C5H16CdCl2O9P2 in P-1 / r2SCAN+rVV10 shifted to the HSE06 gap / optical absorption edge at 1 μm⁻¹ (direct transitions only): 6.58 eV / calculated E_onset − E_g: 0.40 eV / optical absorption edge at 10 μm⁻¹ (direct transitions only): 7.27 eV / direct absorption coefficient at 589 nm: 0.00 per μm / ideal solar cell efficiency for a 0.5 μm thick absorber with direct absorption only: 0.0 %
SrSnO3 in Imma / r2SCAN shifted to the HSE06 gap / optical absorption edge at 1 μm⁻¹ (direct transitions only): 4.04 eV / calculated E_onset − E_g: 0.56 eV / optical absorption edge at 10 μm⁻¹ (direct transitions only): 4.56 eV / direct absorption coefficient at 589 nm: 0.00 per μm / ideal solar cell efficiency for a 0.5 μm thick absorber with direct absorption only: 0.0 %
SrYBS4 in P21/m / r2SCAN shifted to the HSE06 gap / optical absorption edge at 1 μm⁻¹ (direct transitions only): 3.40 eV / calculated E_onset − E_g: 0.77 eV / optical absorption edge at 10 μm⁻¹ (direct transitions only): 4.32 eV / direct absorption coefficient at 589 nm: 0.00 per μm / ideal solar cell efficiency for a 0.5 μm thick absorber with direct absorption only: 1.7 %
Cs2WOF5 in I4mm / r2SCAN+U shifted to the HSE06 gap / optical absorption edge at 1 μm⁻¹ (direct transitions only): 6.21 eV / calculated E_onset − E_g: 3.06 eV / optical absorption edge at 10 μm⁻¹ (direct transitions only): 6.24 eV / direct absorption coefficient at 589 nm: 0.00 per μm / ideal solar cell efficiency for a 0.5 μm thick absorber with direct absorption only: 0.1 %
BeMnSe2 in I-42d / r2SCAN shifted to the HSE06 gap / optical absorption edge at 1 μm⁻¹ (direct transitions only): 3.51 eV / calculated E_onset − E_g: 0.00 eV / optical absorption edge at 10 μm⁻¹ (direct transitions only): 3.61 eV / direct absorption coefficient at 589 nm: 0.00 per μm / ideal solar cell efficiency for a 0.5 μm thick absorber with direct absorption only: 1.2 %
Sr2(HF2)(PF6)F2 in P-1 / r2SCAN shifted to the HSE06 gap / optical absorption edge at 1 μm⁻¹ (direct transitions only): 9.11 eV / calculated E_onset − E_g: 0.16 eV / optical absorption edge at 10 μm⁻¹ (direct transitions only): 11.08 eV / direct absorption coefficient at 589 nm: 0.00 per μm / ideal solar cell efficiency for a 0.5 μm thick absorber with direct absorption only: 0.0 %
La2AtBr5 in Pm / r2SCAN+rVV10 shifted to the HSE06 gap / optical absorption edge at 1 μm⁻¹ (direct transitions only): 4.04 eV / calculated E_onset − E_g: 0.15 eV / optical absorption edge at 10 μm⁻¹ (direct transitions only): 4.17 eV / direct absorption coefficient at 589 nm: 0.00 per μm / ideal solar cell efficiency for a 0.5 μm thick absorber with direct absorption only: 0.0 %
SrZnTi2O6 in C2/c / r2SCAN shifted to the HSE06 gap / optical absorption edge at 1 μm⁻¹ (direct transitions only): 5.07 eV / calculated E_onset − E_g: 0.04 eV / optical absorption edge at 10 μm⁻¹ (direct transitions only): 5.47 eV / direct absorption coefficient at 589 nm: 0.00 per μm / ideal solar cell efficiency for a 0.5 μm thick absorber with direct absorption only: 0.0 %
KAuO in I4/mmm / r2SCAN shifted to the HSE06 gap with spin–orbit coupling / optical absorption edge at 1 μm⁻¹ (direct transitions only): 3.08 eV / calculated E_onset − E_g: 0.38 eV / optical absorption edge at 10 μm⁻¹ (direct transitions only): 3.78 eV / direct absorption coefficient at 589 nm: 0.00 per μm / ideal solar cell efficiency for a 0.5 μm thick absorber with direct absorption only: 3.4 %
C15H12O7 in P-1 / r2SCAN+rVV10 shifted to the HSE06 gap / optical absorption edge at 1 μm⁻¹ (direct transitions only): 3.53 eV / calculated E_onset − E_g: 0.01 eV / optical absorption edge at 10 μm⁻¹ (direct transitions only): 3.71 eV / direct absorption coefficient at 589 nm: 0.00 per μm / ideal solar cell efficiency for a 0.5 μm thick absorber with direct absorption only: 1.1 %
Rb2SiO3 in P21/c / r2SCAN shifted to the HSE06 gap / optical absorption edge at 1 μm⁻¹ (direct transitions only): 6.01 eV / calculated E_onset − E_g: 0.83 eV / optical absorption edge at 10 μm⁻¹ (direct transitions only): 7.06 eV / direct absorption coefficient at 589 nm: 0.00 per μm / ideal solar cell efficiency for a 0.5 μm thick absorber with direct absorption only: 0.0 %
Cs2Mo3O9(SeO3) in P63 / r2SCAN shifted to the HSE06 gap / optical absorption edge at 1 μm⁻¹ (direct transitions only): 3.82 eV / calculated E_onset − E_g: 0.02 eV / optical absorption edge at 10 μm⁻¹ (direct transitions only): 4.50 eV / direct absorption coefficient at 589 nm: 0.00 per μm / ideal solar cell efficiency for a 0.5 μm thick absorber with direct absorption only: 0.2 %
KNaLaCl5 in C2/c / r2SCAN+rVV10 shifted to the HSE06 gap / optical absorption edge at 1 μm⁻¹ (direct transitions only): 6.17 eV / calculated E_onset − E_g: 0.04 eV / optical absorption edge at 10 μm⁻¹ (direct transitions only): 6.40 eV / direct absorption coefficient at 589 nm: 0.00 per μm / ideal solar cell efficiency for a 0.5 μm thick absorber with direct absorption only: 0.0 %
CsNaThF6 in P-3 / r2SCAN shifted to the HSE06 gap / optical absorption edge at 1 μm⁻¹ (direct transitions only): 9.17 eV / calculated E_onset − E_g: 0.21 eV / optical absorption edge at 10 μm⁻¹ (direct transitions only): 9.36 eV / direct absorption coefficient at 589 nm: 0.00 per μm / ideal solar cell efficiency for a 0.5 μm thick absorber with direct absorption only: 0.0 %
C11H16N2O3 in P-1 / r2SCAN+rVV10 shifted to the HSE06 gap / optical absorption edge at 1 μm⁻¹ (direct transitions only): 4.22 eV / calculated E_onset − E_g: 0.06 eV / optical absorption edge at 10 μm⁻¹ (direct transitions only): 4.23 eV / direct absorption coefficient at 589 nm: 0.00 per μm / ideal solar cell efficiency for a 0.5 μm thick absorber with direct absorption only: 0.0 %
C2O2Cl4 in P21/c / r2SCAN+rVV10 shifted to the HSE06 gap / optical absorption edge at 1 μm⁻¹ (direct transitions only): 6.36 eV / calculated E_onset − E_g: 0.03 eV / optical absorption edge at 10 μm⁻¹ (direct transitions only): 6.66 eV / direct absorption coefficient at 589 nm: 0.00 per μm / ideal solar cell efficiency for a 0.5 μm thick absorber with direct absorption only: 0.0 %